At the r2SCAN level, the Al adatom on fcc Al(311) (in a larger cell of 132 sites, ideal cut) (remark: not checked against measurements) shows a formation energy (against the bulk) of 0.29 eV.
At the RPBE//rev-vdW-DF2 level, Ta(CH<sub>3</sub>O)<sub>4</sub> adsorbed on the Al-terminated Al<sub>3</sub>Ta(110) surface (remark: the same calculation in rev-vdW-DF2 missed its lab check) shows a formation energy (against Ta(s), CH4(g), H2O(g) and H2(g)) of 1.62 eV.
According to RPBE//rev-vdW-DF2, Ta(HBr)(NH)Br<sub>2</sub> adsorbed on the N-terminated (10-11) surface of ε-TaN (remark: the same calculation in rev-vdW-DF2 missed its lab check; some starts fell apart, so it may be short-lived) has a formation energy (against Ta(s), HBr(g), NH3(g) and H2(g)) of -4.45 eV.
At the r2SCAN level, an O vacancy near the interface of amorphous SiO2 on amorphous InGaZnO4 (4.2 Å into the amorphous InGaZnO4 from interface 1, at a site bonded to 1 Ga + 2 In, Fermi level at the VBM of amorphous InGaZnO4, against O2 molecules) (remark: one site in one model; a nearby site is lower; a lower state of another sort isn't counted; a lower structure may be missing; not checked against measurements) shows a formation energy (charge +2) of 0.40 eV.
According to RPBE//rev-vdW-DF2, MoO(PhMe) adsorbed on Mo(110) (remark: the same calculation in rev-vdW-DF2 missed its lab check) has a formation energy (against Mo(s), CH4(g), H2O(g) and H2(g)) of 6.83 eV.
According to r2SCAN, H interstitial (H_i) near the interface, m-HfO<sub>2</sub>(001) on a-SiO<sub>2</sub> (0.9 Å into the amorphous SiO2 from interface 1, bonded to 1 O at charge +1, bonded to 1 Si at charge -1, Fermi level at the VBM of monoclinic HfO2, against H2 molecules) (remark: one site in one model; not checked against measurements) has a formation energy (charge +1) of -2.83 eV and a formation energy (charge -1) of 4.13 eV.
At the rev-vdW-DF2 level, SiH<sub>2</sub>OH/Ru(10-15) (remark: this method missed its lab check; a bond is so stretched that an adsorbate may be little more than its pieces; some starts fell apart, so it may be short-lived) shows a formation energy (against H2O(g), SiH4(g) and H2(g)) of -3.20 eV.
At the r2SCAN+rVV10//rev-vdW-DF2 level, the cyclic adsorbate CH<sub>2</sub>CH<sub>2</sub>CH<sub>2</sub>CH<sub>2</sub>CH on the silicon-terminated (011) facet of RhSi (MnP-type phase, lattice constants b < a < c) (remark: the same calculation in rev-vdW-DF2 missed its lab check) shows a formation energy (against CH4(g) and H2(g)) of 3.29 eV.
At the optB88-vdW//rev-vdW-DF2 level, surface-bound C<sub>2</sub>H<sub>5</sub> on silicon-terminated tetragonal WSi<sub>2</sub>(112) (remark: the same calculation in rev-vdW-DF2 missed its lab check) shows a formation energy (against CH4(g) and H2(g)) of 0.13 eV.
According to HSE06 (relaxed in HSE06), O_i in amorphous InGaZnO<sub>4</sub> (at a site where it rests at charge 0 as a peroxide ion, with O bonded to Ga at 1.85 Å, In at 2.28 Å, In at 2.29 Å, and O bonded to Zn at 1.96 Å, In at 2.22 Å, Fermi level at the conduction band minimum, against ½O2) (remark: a learned potential made the glass; not checked against measurements, and a related check on crystals missed; one site in one model) has a formation energy (charge 0) of 1.25 eV, a formation energy (charge -1) of 0.62 eV and a formation energy (charge -2) of -0.81 eV.
At the HISS level, oxygen interstitial (O_i) in amorphous In-Zn oxide with In:Zn = 1:1 (at a site where it rests at charge 0 as a peroxide ion, with O bonded to Zn at 1.94 Å, In at 2.22 Å, Zn at 2.38 Å, and O bonded to Zn at 1.95 Å, In at 2.28 Å, Zn at 2.47 Å, Fermi level at the conduction band minimum, against ½O2) (remark: a learned potential made the glass; not checked against measurements, and a related check on crystals missed; a single hole may be bound too weakly; one site in one model) shows a formation energy (charge -1) of 0.64 eV.
At the r2SCAN+rVV10//rev-vdW-DF2 level, CH<sub>3</sub>N(CH<sub>3</sub>)NH/TiN(100) with mixed N/Ti termination (remark: the same calculation in rev-vdW-DF2 missed its lab check) shows a formation energy (against CH4(g), NH3(g) and H2(g)) of 2.44 eV.
At the HSE06 level, self-trapped holes (a peroxide at charge +2) in amorphous In-Ga-Zn oxide (In:Ga:Zn = 1:2:1) (on atoms within a few Å of an O site at the top of the valence band, originally bonded to Ga at 1.78 Å, Zn at 1.96 Å, In at 2.02 Å, Fermi level at the conduction band minimum, against the perfect film) (remark: a learned potential made the glass; not checked against measurements, and a related check on crystals missed; one site in one model; includes a lasting rearrangement of the glass) shows a formation energy (charge +2) of 3.38 eV.
According to optB88-vdW//rev-vdW-DF2, CH3C(O)CHC(CH2)O adsorbed on Co/Si-terminated CoSi(100) (remark: the same calculation in rev-vdW-DF2 missed its lab check) has a formation energy (against CH4(g), H2O(g) and H2(g)) of 3.74 eV.
At the r2SCAN+rVV10//rev-vdW-DF2 level, AlH<sub>2</sub>/W(110) (remark: the same calculation in rev-vdW-DF2 missed its lab check; some starts fell apart, so it may be short-lived) shows a formation energy (against Al(s) and H2(g)) of -1.75 eV.
According to HSE06, a near-interface Ge vacancy in SiO<sub>2</sub>/Si<sub>0.75</sub>Ge<sub>0.25</sub>(001) (Si<sub>0.75</sub>Ge<sub>0.25</sub> pseudomorphic to Si) (0.5 Å into the Si0.75Ge0.25 from interface 1, at a site bonded to 1 Ge + 3 Si, Fermi level at the VBM of Si0.75Ge0.25, against Ge) (remark: one site in one model; not checked against measurements) has a formation energy (charge -1) of 2.08 eV.